DFT results

TiPt2Al in P4mm by LDA -> E_form -0.85 eV atom⁻¹
Cu2RhPt in I-4m2, tetragonal by MACE-MPA-0 (machine-learned potential) -> E_form -0.02 eV atom⁻¹
TaHfCN in P3m1, trigonal by r²SCAN -> E_form -1.21 eV atom⁻¹
Sc2AlC2 in I4/mmm by PET-OMAD-S (machine-learned potential) -> E_form -0.46 eV atom⁻¹
MgGeN2 in R-3m, rhombohedral by PBEsol -> E_form -0.51 eV atom⁻¹
TiO2 in Pnma, orthorhombic by LAK (remark: doubtful: it includes the strain energy of another functional's geometry) -> E_form -3.34 eV atom⁻¹; vs observed: TiO2 (phase not stated): formation enthalpy = -939.7 kJ/mol (298.15 K)
delta1-MoN by WC -> E_form -0.52 eV atom⁻¹; vs observed: MoN (phase not stated): formation enthalpy = -17 kcal/mol
WRu2Ag in Fm-3m by PET-MAD-S 1.6 (machine-learned potential) -> E_form 0.29 eV atom⁻¹
PdPtGe in I-4m2 by PBEsol -> E_form -0.45 eV atom⁻¹
TiAl3-type Ga3Nb by PET-OMAD-S (machine-learned potential) -> E_form -0.36 eV atom⁻¹
Al5Nb3 in P4/mmm, tetragonal by PET-OMat-S (machine-learned potential) -> E_form -0.30 eV atom⁻¹
NiTiSi in F-43m, cubic by PBEsol -> E_form -0.82 eV atom⁻¹
IrSe2 in P42/mnm, tetragonal by r²SCAN -> E_form -0.11 eV atom⁻¹
MoVTa2C2 in P3m1, trigonal by revPBE -> E_form -0.48 eV atom⁻¹
In2ScAlN4 in R3m, rhombohedral by vdW-DF-cx -> E_form -0.91 eV atom⁻¹
TiN by r²SCAN -> E_form -1.95 eV atom⁻¹; vs observed: formation enthalpy = -338.1 kJ/mol, or -1.752 eV/atom (cubic, 298 K)
CaCu5 in P6/mmm by PBEsol -> E_form -0.11 eV atom⁻¹
Al2CuNi in P4/mmm, tetragonal by PET-OMat-S (machine-learned potential) -> E_form -0.44 eV atom⁻¹
TiGe3 in I4/mmm, tetragonal by PET-OMat-S (machine-learned potential) -> E_form -0.06 eV atom⁻¹
MoTiSi in P3m1, trigonal by PET-OMat-S (machine-learned potential) -> E_form -0.05 eV atom⁻¹
NbTa2VC4 in P4/mmm by MACE-MPA-0 (machine-learned potential) -> E_form -0.59 eV atom⁻¹
nickeline (NiAs) in P63/mmc, hexagonal by PBEsol -> E_form -0.33 eV atom⁻¹; vs observed: formation enthalpy = -73.291 kJ/mol (single crystal, 298.15 K)
Hg4SeTe3 in P-4m2, tetragonal by PBEsol -> E_form -0.15 eV atom⁻¹
Al2PSb in P-4m2, tetragonal by LDA -> E_form -0.32 eV atom⁻¹
Zr4CN3 in P4/mmm by WC -> E_form -1.72 eV atom⁻¹
Mg2CaP2 in P-3m1, trigonal by LDA -> E_form -1.02 eV atom⁻¹
vacancy-ordered double perovskite SnCs2Cl6 in Fm-3m, cubic by PET-OMat-S (machine-learned potential) -> E_form -1.72 eV atom⁻¹
SnPbMgSe3 in P3m1, trigonal by PBEsol -> E_form -0.71 eV atom⁻¹
B3N2As in I-4m2, tetragonal by LDA (remark: doubtful: it includes the strain energy of another functional's geometry) -> E_form -0.49 eV atom⁻¹
AgLiSb2 in P4/nmm, tetragonal by PBEsol -> E_form -0.16 eV atom⁻¹
vacancy-ordered double perovskite Cs2WCl6 in Fm-3m by WC (remark: doubtful: it includes the strain energy of another functional's geometry) -> E_form -1.44 eV atom⁻¹; vs observed: formation enthalpy = -1446 kJ/mol, or -1.665 eV/atom (298 K, combustion calorimetry)
Ga2AlAs2Sb in I-4m2 by LDA (remark: doubtful: it includes the strain energy of another functional's geometry) -> E_form -0.28 eV atom⁻¹